Calculated properties

CsTi3O6 in #71 / DFT (r2SCAN) / weighted surface energy of the Wulff shape: 0.52 J m-2 / Wulff area ratio A_{hkl}/A_total for the dominant form: 42 % / particle flatness (Wulff model): 2.19 / Wulff shape elongation: 1.46 / Wulff crystal sphericity: 0.79 / formation energy at a particle size of 5 nm: -3.051 eV atom⁻¹
Mg10Al6B in #164 / DFT (r2SCAN) / volumetric mass density: 2.14 g/cm^3 / formation energy ΔE_cp relative to the most competing phases: 141 meV/atom / crystal binding energy relative to isolated atoms: 2.53 eV atom⁻¹ / density of states at the Fermi level: 0.40 per eV per atom
K2SrTeI2 in #72 / r²SCAN+rVV10, without spin-orbit coupling, averaged at 300 K, over all directions / mean hole effective mass m_h*: 1.24 m_e
Re2OsGeAs6 in #139 / r²SCAN+rVV10 / volumetric mass density: 10.73 g/cm^3 / formation energy ΔE_cp relative to the most competing phases: 149 meV/atom / crystal binding energy relative to isolated atoms: 4.70 eV atom⁻¹ / density of states at the Fermi level: 0.40 per eV per atom
ZrNi4Cd in #216 / BEEF-vdW / volumetric mass density: 8.70 g/cm^3 / formation energy ΔE_cp relative to the most competing phases: -21 meV/atom / density of states at the Fermi level: 0.66 per eV per atom
LiCuO2 in C2/m / DFT (r2SCAN) / weighted surface energy of the Wulff shape: 0.54 J m-2 / Wulff area ratio A_{hkl}/A_total for the dominant form: 58 % / particle flatness (Wulff model): 2.51 / Wulff shape elongation: 2.03 / Wulff crystal sphericity: 0.66 / formation energy at a particle size of 5 nm: -1.198 eV atom⁻¹
RbNbSe2 in #11 / r²SCAN+rVV10 / net magnetic moment μ: 0.0 μ_B/atom
CsBe2ScAl6V2O18 in #166, compare: mixture / DFT (LDA) / LDA equilibrium volume: 10.87 A^3/atom / E_form calculated within the LDA: -3.158 eV atom⁻¹
Cs3C8 in #166, (0001)-oriented surface / r²SCAN+rVV10 / E_surf: 0.1 J m-2
gallium(III) sulfide in #12, (100)-oriented surface / DFT (r2SCAN) / ionization energy: 6.5 eV
Bi3PtGe2O11 in #7, neutral V_O defect / DFT (r2SCAN) / vacancy-induced Δμ_tot: 1.4 μB
Ba2MnPt2 in P-3m1 / r²SCAN+rVV10 / volumetric mass density: 7.37 g/cm^3 / formation energy ΔE_cp relative to the most competing phases: 72 meV/atom / crystal binding energy relative to isolated atoms: 4.68 eV atom⁻¹ / density of states at the Fermi level: 0.22 per eV per atom
Li5V12O30 in C2/m / DFT (r2SCAN) / average volume per atom: 11 A^3/atom
Ge2NbOF7 in #4, (100)-oriented surface / r²SCAN+rVV10 / E_surf: 0.3 J m-2
barium arsenate in #166 / G0W0 from r²SCAN / one-shot GW band gap: 7.33 eV
La2Pt5B2 in #123, (102)-oriented surface / DFT (LDA) / work function φ: 4.1 eV
Na3SeF in #127 / hybrid DFT (HSE06) / computed electronic band gap: 3.3 eV
CaAg2V4O12 in #125 / r²SCANh / computed electronic band gap: 2.9 eV
Ag4Cd2Al3 in R3m / DFT (r2SCAN) / volumetric mass density: 7.81 g/cm^3 / formation energy ΔE_cp relative to the most competing phases: 27 meV/atom / crystal binding energy relative to isolated atoms: 2.73 eV atom⁻¹ / density of states at the Fermi level: 0.19 per eV per atom
SrMg2Se3 in P-3m1 / r²SCAN+rVV10 / bulk modulus K: 59 GPa
Au3Zn in Cmce / DFT (r2SCAN) / formation energy: -0.1 eV atom⁻¹
Sr2Cu2CoO2S2 in #139 / PET-OMat corrected by r²SCAN, by classical dynamics (remark: an upper limit) / log Cu tracer diffusivity (or upper bound) in the defect-free crystal at 600 K: -8.05 log₁₀ of cm²/s / log₁₀ of the MD-simulated 600 K Cu ionic conductivity σ (defect-free lattice, DFT-corrected machine-learning potential, may be an upper limit): -2.69 S/cm
W35C37 in P-6m2 / DFT (r2SCAN) / average volume per atom: 10 A^3/atom
Sc3CO2 in #71, (150)-oriented surface / DFT (r2SCAN) / E_surf: 1.4 J m-2
La2Ir2O7 in #36 / DFT (r2SCAN) / average volume per atom: 13 A^3/atom
KCu in Fm-3m, no spin / DFT (r2SCAN) / average volume per atom: 38 A^3/atom
Mg4Ta5C8 in #71 / a learned potential, on a structure that the potential relaxed and DFT didn't / MLIP-relaxed volume (no DFT relaxation): 11.92 A^3/atom / energy of formation ΔE_f from a machine-learned interatomic potential at the geometry optimized with that potential rather than DFT: -0.258 eV atom⁻¹ / MLP-predicted formation energy with respect to competing phases for a structure relaxed by the MLP only, without DFT: 176 meV/atom
Pt12Si5P in #123, (001)-oriented surface / the study of adsorption in HSE06 (starting from r²SCAN's structures) / energy of hydrogen adsorption with the Heyd–Scuseria–Ernzerhof (HSE06) functional: -0.44 eV / energy of sulfur adsorption with the Heyd–Scuseria–Ernzerhof (HSE06) functional: -0.08 eV / ΔΔE_ads(H − S) from HSE06 hybrid DFT: -0.36 eV
Ba2Si5N8 in #31, (101)-oriented surface / DFT (r2SCAN) (remark: perhaps lowered by a distortion) / E_surf: 1.8 J m-2
zircon-type scandium arsenate in #141 / r²SCAN0 / computed electronic band gap: 7.5 eV
Ir32ZnAl31 in Im-3m / DFT (r2SCAN) / average volume per atom: 13 A^3/atom
Sc5RhPd3Cu in P4/nmm / DFT (r2SCAN) (remark: the magnetic order is undecided) / max. atomic moment: 0.33 μB / spontaneous magnetization: 0.00 T / absolute DOS spin polarization at E_F: 0.00 % / magnetic energy difference ΔE = E_other − E_FM (lowest-energy other order): 0.0 meV per magnetic atom